monazite-type bismuth phosphate, Fe atom occupying a Bi lattice site (FeBi), defect formation energy minimized over growth conditions by r²SCAN with HSE06 band edges → formation energy (E_F = E_g/2) 1.45 eV
Pd2AgAu3In3 (P-62m) by r²SCAN → electric field gradient (EFG) V_zz at silver nuclei 0.95 ×10²¹ V/m²
Ga4SiO8 (C2/m), Ga self-interstitial (Ga_{i}), defect formation energy minimized over growth conditions by r²SCAN with HSE06 band edges (remark: further charges may be stable) → formation energy (E_F = E_g/2) 0.54 eV
BaGaSnH (P3m1), Ga self-interstitial (Ga_{i}) by HSE06 (remark: further charges may be stable) → (3+/+) level relative to the valence band maximum 0.19 eV, (3+/+) level's depth below the conduction band minimum 0.63 eV, (+/0) level relative to the valence band maximum 0.82 eV, donor ionization energy (+/0) 0.00 eV